{"formula": "RaPbCl6", "sg": "R-3", "xc": "PET-MAD-S 1.6 (machine-learned potential)", "remark": "without LO-TO splitting", "ω_max(Γ) [cm⁻¹]": 274}
{"formula": "Cd5Se4Te", "sg": "Immm", "xc": "PET-OMat-S (machine-learned potential)", "remark": "without LO-TO splitting", "ω_max(Γ) [cm⁻¹]": 146}
{"formula": "In2TeSe", "sg": "P-6m2", "xc": "vdW-DF2", "remark": "without LO-TO splitting", "ω_max(Γ) [cm⁻¹]": 183}
{"formula": "Nb2Re2S7Te", "sg": "Pm", "xc": "rVV10", "remark": "without LO-TO splitting", "ω_max(Γ) [cm⁻¹]": 417}
{"formula": "Mn13Fe3", "sg": "Amm2", "xc": "SevenNet-0 (machine-learned potential)", "remark": "without LO-TO splitting", "ω_max(Γ) [cm⁻¹]": 295}
{"formula": "Fe5B2Pb", "sg": "I4/mcm", "xc": "SevenNet-l3i5 (machine-learned potential)", "remark": "without LO-TO splitting", "ω_max(Γ) [cm⁻¹]": 632}
{"formula": "NbRh2Fe", "sg": "P4/mmm", "xc": "r2SCAN meta-GGA", "remark": "without LO-TO splitting", "ω_max(Γ) [cm⁻¹]": 212}
{"formula": "C2H8IN", "sg": "C2/m", "case": "at 4.5 GPa", "xc": "r²SCAN+D3(BJ)", "remark": "without LO-TO splitting", "ω_max(Γ) [cm⁻¹]": 3183}
{"formula": "FePd3Ni2", "sg": "Cmmm", "xc": "DFT (PBEsol)", "remark": "without LO-TO splitting", "ω_max(Γ) [cm⁻¹]": 246}
{"formula": "wurtzite ZnPo", "xc": "HSE06 hybrid DFT", "remark": "without LO-TO splitting", "ω_max(Γ) [cm⁻¹]": 161}
{"formula": "MgPb3Se4", "sg": "P-43m", "xc": "DFT (PBEsol)", "remark": "without LO-TO splitting", "ω_max(Γ) [cm⁻¹]": 230}
{"formula": "Mg2CdAs2O8", "sg": "P-1", "xc": "PET-OMat-S (machine-learned potential)", "remark": "without LO-TO splitting", "ω_max(Γ) [cm⁻¹]": 823}
{"formula": "CaTiAs2O8", "sg": "P-3", "xc": "MACE-MPA-0 (machine-learned potential)", "remark": "doubtful; without LO-TO splitting", "ω_max(Γ) [cm⁻¹]": 914}
{"formula": "TiNiSi2", "sg": "Pmmm", "case": "on the lattice of TiPtSi2", "xc": "DFT (PBEsol)", "remark": "without LO-TO splitting", "ω_max(Γ) [cm⁻¹]": 367}
{"formula": "ZnSnGePAs", "sg": "P1", "xc": "PET-MAD-S 1.6 (machine-learned potential)", "remark": "without LO-TO splitting", "ω_max(Γ) [cm⁻¹]": 334}
{"formula": "CsAuHgS2", "sg": "Cmme", "xc": "DFT (PBEsol)", "remark": "without LO-TO splitting", "ω_max(Γ) [cm⁻¹]": 334}
{"formula": "Ga5N2P2As", "sg": "Imm2", "xc": "DFT (PBEsol)", "remark": "without LO-TO splitting", "ω_max(Γ) [cm⁻¹]": 496}
{"formula": "Na2Li4Ac2BiSb3", "sg": "Cm", "xc": "PET-MAD-S 1.6 (machine-learned potential)", "remark": "without LO-TO splitting", "ω_max(Γ) [cm⁻¹]": 341}
{"formula": "Ag3CuSe2", "sg": "Ibam", "xc": "PET-OMAD-S (machine-learned potential)", "remark": "doubtful: it relaxed to a cell whose proportions differ from the given one's by over 8%; without LO-TO splitting", "ω_max(Γ) [cm⁻¹]": 229}
{"formula": "Pd2SSe", "sg": "P-4m2", "xc": "DFT (PBEsol)", "remark": "without LO-TO splitting", "ω_max(Γ) [cm⁻¹]": 386}
{"formula": "Ni6Al5Sn", "sg": "Cmmm", "xc": "DFT (PBEsol)", "remark": "without LO-TO splitting", "ω_max(Γ) [cm⁻¹]": 350}
{"formula": "Ca4SnGeS6", "sg": "C2/m", "xc": "SevenNet-l3i5 (machine-learned potential)", "remark": "without LO-TO splitting", "ω_max(Γ) [cm⁻¹]": 241}
{"formula": "MnRh5Ga6", "sg": "Immm", "xc": "PET-OMat-S (machine-learned potential)", "remark": "without LO-TO splitting", "ω_max(Γ) [cm⁻¹]": 242}
{"formula": "Mg2CuHg3O6", "sg": "C2/m", "xc": "MACE-MPA-0 (machine-learned potential)", "remark": "without LO-TO splitting", "ω_max(Γ) [cm⁻¹]": 605}
{"formula": "ZnIn2SnO6", "sg": "R3", "xc": "MACE-MPA-0 (machine-learned potential)", "remark": "without LO-TO splitting", "ω_max(Γ) [cm⁻¹]": 595}
{"formula": "UNiP2", "sg": "P4/nmm", "xc": "PET-OMat-S (machine-learned potential)", "remark": "without LO-TO splitting", "ω_max(Γ) [cm⁻¹]": 354}
{"formula": "Mn2Fe5Pd", "sg": "P4mm", "xc": "MACE-MPA-0 (machine-learned potential)", "remark": "without LO-TO splitting", "ω_max(Γ) [cm⁻¹]": 216}
{"formula": "LiTiNO", "sg": "Pmmn", "xc": "DFT (PBEsol)", "remark": "without LO-TO splitting", "ω_max(Γ) [cm⁻¹]": 638}
{"formula": "In2AlNAs2", "sg": "Imm2", "xc": "DFT (PBEsol)", "remark": "without LO-TO splitting", "ω_max(Γ) [cm⁻¹]": 423}
{"formula": "RuAsSe", "sg": "P21", "xc": "PET-OMAD-S (machine-learned potential)", "remark": "without LO-TO splitting", "ω_max(Γ) [cm⁻¹]": 309}
{"formula": "CoFeAs", "sg": "F-43m", "xc": "DFT (PBEsol)", "remark": "without LO-TO splitting", "ω_max(Γ) [cm⁻¹]": 303}
{"formula": "MnPt3Ni4", "sg": "P4/mmm", "xc": "PET-OMat-S (machine-learned potential)", "remark": "not the ground state; without LO-TO splitting", "ω_max(Γ) [cm⁻¹]": 254}